Computed values

the reaction CH2C(O)CHCC* → CH2CCHCC* + O* on Al-terminated NiAl(100)
functional: harmonic transition-state theory on r²SCAN+rVV10//rev-vdW-DF2
remark: the same calculation in rev-vdW-DF2 missed its lab check on barriers; no saddle was found on the path
log10 of the forward rate constant in s⁻¹ at 200 °C: 3.5
log10 of the forward rate constant in s⁻¹ at 300 °C: 5.3
log10 of the forward rate constant in s⁻¹ at 400 °C: 6.6
log10(k_rev/s⁻¹) at 300 °C, per site at unit coverages: 3.3

F transport along the (202̄1)/[12̄10] symmetric tilt grain boundary in hexagonal close-packed Ru
functional: DFT-PBEsol
remark: the same calculation in r2SCAN missed its lab check
energy change on segregation from the lowest-energy site in bulk Ru (negative if energetically favourable): -1.66 eV